SnTa2O6 (P-31m)
functional: DFT-r2SCAN
CBM effective mass: 1.02 m₀